At the WC level, CoCu (No. 227) shows a net magnetic moment μ of 0.79 Bohr magnetons per atom.